Computed values

the gas-phase dissociative ionization e⁻ + Al(C5Me5) → Al⁺ + C5Me5 + 2 e⁻
functional: r²SCAN-D4//ωB97X-D3(BJ)
remark: not checked against measurements
thermochemical threshold energy at 0 K: 9.81 eV

beta-silicon nitride in P63/m, tin incorporated on the silicon sublattice, neutral defects at 1e20 cm⁻³
functional: r²SCAN + T-matrix and Boltzmann transport
remark: this method missed its lab check; this method makes the pure crystal's conductivity far too high
mean phonon-defect scattering rate (2 THz): 3.5 ns⁻¹
mean phonon-defect scattering rate (3 THz): 80 ns⁻¹
mean phonon-defect scattering rate (4 THz): 400 ns⁻¹
mean phonon-defect scattering rate (6 THz): 120 ns⁻¹
mean phonon-defect scattering rate (8 THz): 150 ns⁻¹
mean phonon-defect scattering rate (12 THz): 120 ns⁻¹